| formula | system | functional | remark | electric quadrupole coupling constant C_Q of the O-17 nucleus [MHz] |
|---|---|---|---|---|
| InGaZnO4 (amorphous, quench rate = 3 K/ps) | O atom (bonded to 2 In and 1 Ga; 3.42 Å from the defect) at an O vacancy (charge 0; the missing O was bonded to 1 In and 2 Ga; nearest metals Ga at 1.5 Å, Ga at 1.7 Å, In at 2.4 Å, In at 3.2 Å and Ga at 3.6 Å) | HSE06 on r2SCAN geometries | such values missed their lab check; a learned potential made the glass | -3.97 |